DFT results

| Formula | Space group | System | Functional | Remark | Highest-frequency Γ mode without LO–TO splitting [cm⁻¹] |
|---|---|---|---|---|---|
| TaNbWMo | #216 | - | PBEsol | without LO-TO splitting | 243 |
| Al6P5As | #21 | at a pressure of 2 GPa | PBEsol | without LO-TO splitting | 452 |
| Hf2Cr3Mn | #166 | - | HSE06 | without LO-TO splitting | 352 |
| Fe2Co3Si | #164 | - | HSE06 | without LO-TO splitting | 316 |
| LaCuTe | #187 | in the LaPdTe lattice | PET-OMat-S (machine-learned potential) | without LO-TO splitting | 152 |
| Al2B3N4P | Imm2 | - | PBEsol | without LO-TO splitting | 1007 |
| NaF2 | C2/m | - | r2SCAN | without LO-TO splitting | 544 |
| SnGe7Pb4 | #156 | - | PBEsol | without LO-TO splitting | 241 |